Formula; Space group; Case; Theory; Result
trigonal As5In6P; P3m1; biaxially strained by -1.2% in the (0001) plane; DFT-PBEsol; calculated energy band gap 0.00 eV
tetragonal Ge2HfSi; P-4m2; -; PET-OMat-S (machine-learned potential); formation enthalpy 0.36 eV per atom